Relaxed structures from a DFT study of Rh(cyclo[CCHCHCHCH]) adsorbed on Rh(100)

They can include metastable forms and reference structures, such as a clean host or a free molecule. Learned potentials proposed many of the starting structures, and made any amorphous part.

A slab (C5H4Rh81), relaxed in rev-vdW-DF2 with the first 48 atoms held:
90
Lattice="10.7803 0 0 0 10.7803 0 0 0 25" pbc="T T F"
Rh 0 0 6
Rh 2.695 0 6
Rh 5.39 0 6
Rh 8.085 0 6
Rh 0 2.695 6
Rh 2.695 2.695 6
Rh 5.39 2.695 6
Rh 8.085 2.695 6
Rh 0 5.39 6
Rh 2.695 5.39 6
Rh 5.39 5.39 6
Rh 8.085 5.39 6
Rh 0 8.085 6
Rh 2.695 8.085 6
Rh 5.39 8.085 6
Rh 8.085 8.085 6
Rh 1.347 1.347 7.906
Rh 4.043 1.347 7.906
Rh 6.738 1.347 7.906
Rh 9.433 1.347 7.906
Rh 1.347 4.043 7.906
Rh 4.043 4.043 7.906
Rh 6.738 4.043 7.906
Rh 9.433 4.043 7.906
Rh 1.347 6.738 7.906
Rh 4.043 6.738 7.906
Rh 6.738 6.738 7.906
Rh 9.433 6.738 7.906
Rh 1.347 9.433 7.906
Rh 4.043 9.433 7.906
Rh 6.738 9.433 7.906
Rh 9.433 9.433 7.906
Rh 0 0 9.811
Rh 2.695 0 9.811
Rh 5.39 0 9.811
Rh 8.085 0 9.811
Rh 0 2.695 9.811
Rh 2.695 2.695 9.811
Rh 5.39 2.695 9.811
Rh 8.085 2.695 9.811
Rh 0 5.39 9.811
Rh 2.695 5.39 9.811
Rh 5.39 5.39 9.811
Rh 8.085 5.39 9.811
Rh 0 8.085 9.811
Rh 2.695 8.085 9.811
Rh 5.39 8.085 9.811
Rh 8.085 8.085 9.811
Rh 1.346 1.349 11.729
Rh 6.725 1.348 11.736
Rh 9.423 1.348 11.727
Rh 1.35 4.042 11.736
Rh 4.044 4.043 11.745
Rh 9.434 4.043 11.721
Rh 1.345 6.737 11.728
Rh 6.725 6.737 11.737
Rh 9.423 6.737 11.727
Rh 1.343 9.433 11.719
Rh 4.039 9.433 11.721
Rh 6.738 9.433 11.723
Rh 9.432 9.433 11.717
Rh 4.047 1.361 11.753
Rh 6.731 4.043 11.755
Rh 4.047 6.725 11.752
Rh 10.76 2.684 13.542
Rh 10.76 5.401 13.542
Rh 2.683 8.105 13.548
Rh 5.383 8.109 13.547
Rh 8.09 8.095 13.55
Rh 2.683 10.76 13.548
Rh 5.383 10.757 13.548
Rh 8.09 10.77 13.55
Rh 8.126 2.647 13.578
Rh 2.639 2.684 13.625
Rh 2.64 5.402 13.623
Rh 8.126 5.438 13.579
Rh -0.001 8.092 13.552
Rh -0.001 10.773 13.552
Rh 5.387 2.655 13.665
Rh 5.387 5.431 13.664
Rh 6.996 4.04 15.357
C 5.055 4.04 15.517
C 4.189 2.857 15.59
C 4.197 5.228 15.588
C 2.805 3.311 15.662
C 2.81 4.783 15.662
H 4.504 1.9 16.009
H 4.519 6.182 16.01
H 2.035 2.747 16.195
H 2.043 5.353 16.195

A slab (C5H4Rh81), relaxed in rev-vdW-DF2 with the first 48 atoms held:
90
Lattice="10.7803 0 0 0 10.7803 0 0 0 25" pbc="T T F"
Rh 0 0 6
Rh 2.695 0 6
Rh 5.39 0 6
Rh 8.085 0 6
Rh 0 2.695 6
Rh 2.695 2.695 6
Rh 5.39 2.695 6
Rh 8.085 2.695 6
Rh 0 5.39 6
Rh 2.695 5.39 6
Rh 5.39 5.39 6
Rh 8.085 5.39 6
Rh 0 8.085 6
Rh 2.695 8.085 6
Rh 5.39 8.085 6
Rh 8.085 8.085 6
Rh 1.347 1.347 7.906
Rh 4.043 1.347 7.906
Rh 6.738 1.347 7.906
Rh 9.433 1.347 7.906
Rh 1.347 4.043 7.906
Rh 4.043 4.043 7.906
Rh 6.738 4.043 7.906
Rh 9.433 4.043 7.906
Rh 1.347 6.738 7.906
Rh 4.043 6.738 7.906
Rh 6.738 6.738 7.906
Rh 9.433 6.738 7.906
Rh 1.347 9.433 7.906
Rh 4.043 9.433 7.906
Rh 6.738 9.433 7.906
Rh 9.433 9.433 7.906
Rh 0 0 9.811
Rh 2.695 0 9.811
Rh 5.39 0 9.811
Rh 8.085 0 9.811
Rh 0 2.695 9.811
Rh 2.695 2.695 9.811
Rh 5.39 2.695 9.811
Rh 8.085 2.695 9.811
Rh 0 5.39 9.811
Rh 2.695 5.39 9.811
Rh 5.39 5.39 9.811
Rh 8.085 5.39 9.811
Rh 0 8.085 9.811
Rh 2.695 8.085 9.811
Rh 5.39 8.085 9.811
Rh 8.085 8.085 9.811
Rh 1.342 1.347 11.741
Rh 4.047 1.357 11.733
Rh 1.364 4.024 11.715
Rh 6.74 4.038 11.749
Rh 9.422 4.027 11.712
Rh 4.039 4.058 11.748
Rh 4.044 6.747 11.739
Rh 6.733 6.739 11.737
Rh 1.364 6.752 11.727
Rh 9.418 6.755 11.714
Rh 1.356 9.435 11.738
Rh 4.054 9.445 11.719
Rh 6.745 9.438 11.732
Rh 9.445 9.43 11.744
Rh 9.428 1.349 11.754
Rh 6.753 1.361 11.75
Rh 10.734 5.331 13.463
Rh 2.706 0.003 13.558
Rh 5.394 0.005 13.558
Rh 0.037 2.664 13.638
Rh 2.719 2.701 13.552
Rh 5.383 2.699 13.563
Rh 2.697 5.425 13.618
Rh 5.375 5.401 13.56
Rh 8.085 5.404 13.597
Rh 0.025 8.09 13.617
Rh 2.713 8.104 13.588
Rh 5.395 8.096 13.558
Rh 8.091 8.1 13.553
Rh 0.008 10.753 13.558
Rh 8.084 10.768 13.564
Rh 8.085 2.704 13.676
Rh 1.1 6.533 15.354
C 10.495 5.034 15.471
C 9.004 5.118 15.535
C 0.049 3.594 15.604
C 8.476 3.748 15.647
C 9.602 2.835 15.697
H 1 3.249 16.018
H 8.514 5.959 16.039
H 9.537 1.831 16.114
H 7.531 3.537 16.151

A slab (C5H4Rh81), relaxed in rev-vdW-DF2 with the first 48 atoms held:
90
Lattice="10.7803 0 0 0 10.7803 0 0 0 25" pbc="T T F"
Rh 0 0 6
Rh 2.695 0 6
Rh 5.39 0 6
Rh 8.085 0 6
Rh 0 2.695 6
Rh 2.695 2.695 6
Rh 5.39 2.695 6
Rh 8.085 2.695 6
Rh 0 5.39 6
Rh 2.695 5.39 6
Rh 5.39 5.39 6
Rh 8.085 5.39 6
Rh 0 8.085 6
Rh 2.695 8.085 6
Rh 5.39 8.085 6
Rh 8.085 8.085 6
Rh 1.347 1.347 7.906
Rh 4.043 1.347 7.906
Rh 6.738 1.347 7.906
Rh 9.433 1.347 7.906
Rh 1.347 4.043 7.906
Rh 4.043 4.043 7.906
Rh 6.738 4.043 7.906
Rh 9.433 4.043 7.906
Rh 1.347 6.738 7.906
Rh 4.043 6.738 7.906
Rh 6.738 6.738 7.906
Rh 9.433 6.738 7.906
Rh 1.347 9.433 7.906
Rh 4.043 9.433 7.906
Rh 6.738 9.433 7.906
Rh 9.433 9.433 7.906
Rh 0 0 9.811
Rh 2.695 0 9.811
Rh 5.39 0 9.811
Rh 8.085 0 9.811
Rh 0 2.695 9.811
Rh 2.695 2.695 9.811
Rh 5.39 2.695 9.811
Rh 8.085 2.695 9.811
Rh 0 5.39 9.811
Rh 2.695 5.39 9.811
Rh 5.39 5.39 9.811
Rh 8.085 5.39 9.811
Rh 0 8.085 9.811
Rh 2.695 8.085 9.811
Rh 5.39 8.085 9.811
Rh 8.085 8.085 9.811
Rh 1.359 1.341 11.714
Rh 4.042 1.345 11.714
Rh 6.725 1.341 11.706
Rh 9.433 1.358 11.733
Rh 4.042 4.042 11.727
Rh 6.748 4.043 11.739
Rh 1.336 4.053 11.74
Rh 4.039 6.737 11.725
Rh 6.749 6.724 11.745
Rh 1.352 9.433 11.714
Rh 4.042 9.433 11.715
Rh 6.742 9.424 11.72
Rh 9.434 9.437 11.727
Rh 9.434 4.055 11.757
Rh 1.334 6.734 11.752
Rh 9.431 6.734 11.759
Rh 0.01 -0.001 13.545
Rh 8.072 0.028 13.538
Rh 2.7 2.684 13.545
Rh 5.383 2.684 13.544
Rh 2.725 5.388 13.545
Rh 2.699 8.101 13.547
Rh 5.362 8.093 13.544
Rh 2.7 10.779 13.547
Rh 5.385 10.779 13.547
Rh 0.029 2.656 13.562
Rh 8.036 2.664 13.585
Rh 5.389 5.392 13.55
Rh -0.001 8.145 13.628
Rh 8.027 8.171 13.584
Rh 8.053 5.426 13.706
Rh 0.094 5.365 13.809
C 10.181 6.944 15.082
Rh 9.422 3.874 15.313
C 8.736 6.674 15.336
H 8.044 7.557 15.52
C 0.172 6.102 15.963
H 1.234 6.214 16.18
C 8.696 5.655 16.405
C 10.034 5.335 16.797
H 7.8 5.442 16.988
H 10.325 4.847 17.729

A slab (C5H4Rh81), relaxed in rev-vdW-DF2 with the first 48 atoms held:
90
Lattice="10.7803 0 0 0 10.7803 0 0 0 25" pbc="T T F"
Rh 0 0 6
Rh 2.695 0 6
Rh 5.39 0 6
Rh 8.085 0 6
Rh 0 2.695 6
Rh 2.695 2.695 6
Rh 5.39 2.695 6
Rh 8.085 2.695 6
Rh 0 5.39 6
Rh 2.695 5.39 6
Rh 5.39 5.39 6
Rh 8.085 5.39 6
Rh 0 8.085 6
Rh 2.695 8.085 6
Rh 5.39 8.085 6
Rh 8.085 8.085 6
Rh 1.347 1.347 7.906
Rh 4.043 1.347 7.906
Rh 6.738 1.347 7.906
Rh 9.433 1.347 7.906
Rh 1.347 4.043 7.906
Rh 4.043 4.043 7.906
Rh 6.738 4.043 7.906
Rh 9.433 4.043 7.906
Rh 1.347 6.738 7.906
Rh 4.043 6.738 7.906
Rh 6.738 6.738 7.906
Rh 9.433 6.738 7.906
Rh 1.347 9.433 7.906
Rh 4.043 9.433 7.906
Rh 6.738 9.433 7.906
Rh 9.433 9.433 7.906
Rh 0 0 9.811
Rh 2.695 0 9.811
Rh 5.39 0 9.811
Rh 8.085 0 9.811
Rh 0 2.695 9.811
Rh 2.695 2.695 9.811
Rh 5.39 2.695 9.811
Rh 8.085 2.695 9.811
Rh 0 5.39 9.811
Rh 2.695 5.39 9.811
Rh 5.39 5.39 9.811
Rh 8.085 5.39 9.811
Rh 0 8.085 9.811
Rh 2.695 8.085 9.811
Rh 5.39 8.085 9.811
Rh 8.085 8.085 9.811
Rh 1.343 1.349 11.741
Rh 4.04 1.341 11.724
Rh 6.742 1.348 11.72
Rh 9.444 1.361 11.739
Rh 1.354 4.035 11.743
Rh 4.048 4.039 11.721
Rh 6.745 4.039 11.726
Rh 9.434 4.045 11.746
Rh 1.343 6.735 11.74
Rh 4.038 6.744 11.735
Rh 6.743 6.737 11.736
Rh 9.429 6.758 11.727
Rh 4.044 9.436 11.723
Rh 6.734 9.434 11.726
Rh 9.434 9.45 11.729
Rh 1.345 9.427 11.752
Rh 2.723 2.678 13.542
Rh 5.394 5.384 13.545
Rh 8.082 8.112 13.55
Rh 5.392 0.003 13.552
Rh 8.08 0.001 13.552
Rh 10.778 0.023 13.567
Rh 5.393 2.691 13.551
Rh 8.069 2.665 13.551
Rh 2.756 5.37 13.566
Rh 8.037 5.412 13.579
Rh 10.733 5.407 13.601
Rh 2.683 8.069 13.631
Rh 5.382 8.091 13.554
Rh 10.757 8.12 13.593
Rh 2.704 10.767 13.554
Rh 0.009 2.682 13.705
C 0.072 4.037 15.211
Rh 1.353 6.656 15.33
H 8.694 4.676 15.525
C 9.764 4.983 15.508
C 1.188 4.463 16.087
H 2.117 3.9 16.191
C 10.27 5.954 16.491
C 0.747 5.484 16.992
H 9.65 6.713 16.965
H 1.232 5.787 17.92
